ordered Mg0.5Zn0.5O(100) surface (Pna2_1, no. 33), 8.5 Å thick layer
functional: r²SCAN
electron affinity: 3.2 eV

ordered Rb0.2K0.8F(100) surface (C2/m, no. 12), 11.0 Å thick layer
functional: r2SCAN+D4
electron affinity: 0.8 eV

BiGaO3(010) surface (Pmc2_1, no. 26), 11.8 Å thick layer
functional: r²SCAN
electron affinity: 3.7 eV

Ba2SnTe3(001) surface (C2/c, no. 15), 13.6 Å thick layer
functional: GGA-PBEsol
electron affinity: 2.4 eV

In2Al2AsSb3(11-20) surface (P3m1, no. 156), 4.4 Å thick layer
functional: HSE
electron affinity: 3.5 eV

CsRbBi2S4(100) surface (C2, no. 5), 15.7 Å thick layer
functional: GGA-PBEsol
electron affinity: 2.9 eV

ordered InTe0.5Se0.5 (P6_3mc, no. 186), two-dimensional crystal, 2 monolayers
functional: r2SCAN+D3(BJ)
remark: doubtful
electron affinity: 4.7 eV

In2GaAs3 (C2221), (110) surface, 17.0 Å film
functional: HSEsol
electron affinity: 3.8 eV